Computed values

According to DFT-LDA, CaNiSi2 (P63/mmc) has a DOS within ~0.2 eV of E$_F$ of 0.314 states/eV per atom. According to vdW-DF-C09, the (110) facet of Cr4 W1 (I4/m) (13.7 Å film) has a DOS within ~0.2 eV of E$_F$ of 0.768 states/eV per atom. According to DFT (PBEsol), a (100) film of CaVO3 (about 8 Å thick, with S for the outermost O) (remark: doubtful) has a DOS within ~0.2 eV of E$_F$ of 0.351 states/eV per atom and a spin polarisation near the Fermi level of -31.84 %. At the AM05 level, the (110) surface of Nb4W5Mo (P4/mmm) (9.0 Å film) (remark: doubtful) shows a DOS within ~0.2 eV of E$_F$ of 0.752 states/eV per atom. According to r2SCAN meta-GGA, the (110) facet of Ag2 In1 Mg1 (Fm$\bar{3}$m) (4.7 Å film) (remark: doubtful) has a DOS within ~0.2 eV of E$_F$ of 0.349 states/eV per atom. At the HSE06 hybrid DFT level, the (11$\bar{2}$0) facet of Cu1 Ni5 (P$\bar{6}$m2) (3.7 Å film) (remark: doubtful: the cells may be in different spin or electronic states, so their differences needn't come from the stated change) shows a DOS within ~0.2 eV of E$_F$ of 0.194 states/eV per atom, a spin polarisation near the Fermi level of 1.52 % and a max. atomic spin moment m$_s$ of 1.103 μB. At the HISS level, the (001) surface of Rb (I4/mmm) (16.0 Å film) (remark: doubtful) shows a DOS within ~0.2 eV of E$_F$ of 0.993 states/eV per atom. According to r2SCAN+D3(BJ)-ATM, the (10$\bar{1}$0) facet of C14 Laves phase KAg$_2$ (14.9 Å film) has a DOS within ~0.2 eV of E$_F$ of 0.299 states/eV per atom. According to v2-sregTM, the (010) facet of Mg1 Rh1 Si2 (Cmcm) (8.9 Å film) has a DOS within ~0.2 eV of E$_F$ of 0.331 states/eV per atom. At the v2-sregTM level, Al1 P3 (R$\bar{3}$m) shows a DOS within ~0.2 eV of E$_F$ of 0.048 states/eV per atom. At the HISS level, the (11-20) surface of TaW2MoP4 (P-6m2) (6.5 Å film) shows a DOS within ~0.2 eV of E$_F$ of 0.505 states/eV per atom. At the HSE06 hybrid DFT level, Eu1 Pd3 (Pm$\bar{3}$m) shows a DOS within ~0.2 eV of E$_F$ of 0.523 states/eV per atom, a spin polarisation near the Fermi level of 57.27 % and a max. atomic spin moment m$_s$ of 6.145 μB. At the r2SCAN meta-GGA level, a thin (100)-oriented layer of Ca1 Cd2 Cu9 (about 8 Å thick, with Zn for the outermost Cd) (remark: doubtful) shows a DOS within ~0.2 eV of E$_F$ of 0.317 states/eV per atom. According to HSE06 hybrid DFT, the (110) surface of Nb3SiN (Cmcm) (9.4 Å film) has a DOS within ~0.2 eV of E$_F$ of 0.383 states/eV per atom. At the HSEsol level, the (100) facet of Mo1 N2 Ti3 (C2/m) (8.5 Å film) shows a DOS within ~0.2 eV of E$_F$ of 0.353 states/eV per atom. According to TM, the (100) facet of Au2 Ca1 Si2 (I4/mmm) (10.8 Å film) has a DOS within ~0.2 eV of E$_F$ of 0.404 states/eV per atom. According to r2SCAN meta-GGA, the (10-10) surface of W3Mo3Al2 (R32) (4.0 Å film) has a DOS within ~0.2 eV of E$_F$ of 0.763 states/eV per atom. At the optPBE-vdW level, As2 Cu2 Sr1 (P4/nmm) shows a DOS within ~0.2 eV of E$_F$ of 0.354 states/eV per atom. According to r2SCAN meta-GGA, the (110) facet of Al5 Ni3 Pt1 Ru1 (P4mm) (8.4 Å film) has a DOS within ~0.2 eV of E$_F$ of 0.501 states/eV per atom. According to HSE06 hybrid DFT, the (0001) facet of Cu3 Mg3 Y1 (P6$_3$/m) (4.4 Å film) has a DOS within ~0.2 eV of E$_F$ of 0.583 states/eV per atom. At the DFT-LDA level, the (010) facet of orthorhombic FeB$_4$ (7.9 Å film) shows a DOS within ~0.2 eV of E$_F$ of 0.336 states/eV per atom, a spin polarisation near the Fermi level of -19.27 % and a max. atomic spin moment m$_s$ of 0.543 μB. According to PBEsol+D3(BJ), U2 W1 (I4/mmm) has a DOS within ~0.2 eV of E$_F$ of 2.133 states/eV per atom and a Fermi velocity averaged over the Fermi surface of 2.388 10⁵ m/s. According to DFT (PBEsol), the (001) facet of Hf2 N3 Y2 (C2/m) (10.9 Å film) has a DOS within ~0.2 eV of E$_F$ of 0.534 states/eV per atom. According to optB86b-vdW, the (110) facet of Pd1 Rh1 Y1 Zn1 (F$\bar{4}$3m) (11.4 Å film) has a DOS within ~0.2 eV of E$_F$ of 0.450 states/eV per atom.